Calculated properties

bare GaN(10-10), ordered monolayer of the thiol C11H22S (R-SH → RS* + H*, R = undec-10-enyl, H* on a surface anion), 4.06 molecules per nm², 2 per cell by r2SCAN+rVV10 on rev-vdW-DF2 geometries (remark: this kind of calculation missed its lab check; such changes were mostly too negative) -> coating-induced work function change Δφ from the vacuum level shift under flat-band conditions -0.57 eV
bare Au(111), ordered monolayer of the carboxylic acid C7HF5O2 (R-COOH → RCOO* + ½ H2, R = pentafluorophenyl), 2.75 molecules per nm², 1 per cell by BEEF-vdW on rev-vdW-DF2 geometries (remark: this kind of calculation missed its lab check; such changes were mostly too negative; without the herringbone reconstruction) -> work function change upon coating 0.76 eV
pristine RuAl(110), ordered monolayer of the carboxylic acid C13H26O2 (R-COOH → RCOO* + ½ H2, R = dodecyl), molecular coverage 5.32 nm⁻², 2 per periodic cell by r2SCAN+rVV10 on rev-vdW-DF2 geometries (remark: this kind of calculation missed its lab check; r2SCAN+rVV10's magnetism here may be an artefact; such changes were mostly too negative) -> work function change upon coating -1.44 eV
clean Ta(110), ordered monolayer of the alkyne C8H6 (R-C≡CH → RCC* + ½ H2, R = phenyl), molecular coverage 4.35 nm⁻², 2 per periodic cell by optB88-vdW on rev-vdW-DF2 geometries (remark: this kind of calculation missed its lab check; such changes were mostly too negative; noisy by about 0.05 eV) -> work function change upon coating -0.75 eV
hydroxylated monoclinic ZrO2(-111), with 4.5 bridging OH per nm², ordered monolayer of the silanetriol C18H40O3Si (O-H* + R-Si(OH)3 → O-Si(OH)2R* + H2O, R = octadecyl), 4.51 molecules per nm², 2 per cell by r2SCAN+rVV10 on rev-vdW-DF2 geometries (remark: this kind of calculation missed its lab check; such changes were mostly too negative; the silanes aren't cross-linked; includes a rearrangement of the surface) -> coating-induced work function change Δφ from the vacuum level shift under flat-band conditions 0.84 eV
clean Ag(111), ordered monolayer of the sulfonic acid C12H26O3S (R-SO3H → RSO3* + ½ H2, R = dodecyl), molecular coverage 3.47 nm⁻², 1 per periodic cell by BEEF-vdW on rev-vdW-DF2 geometries (remark: this kind of calculation missed its lab check; such changes were mostly too negative) -> work function change upon coating 0.94 eV
clean Pt(111), ordered monolayer of the thiol C10H5F17S (R-SH → RS* + ½ H2, R = 1H,1H,2H,2H-perfluorodecyl), molecular coverage 3.75 nm⁻², 1 per periodic cell by optB88-vdW on rev-vdW-DF2 geometries (remark: this kind of calculation missed its lab check; such changes were mostly too negative; noisy by about 0.05 eV) -> work function change upon coating -0.42 eV
clean Rh(111), ordered monolayer of the thiol C12H23F3S (R-SH → RS* + ½ H2, R = 12,12,12-trifluorododecyl), molecular coverage 4.6 nm⁻², 2 per periodic cell by r2SCAN+rVV10 on rev-vdW-DF2 geometries (remark: this kind of calculation missed its lab check; such changes were mostly too negative) -> work function change upon coating 0.23 eV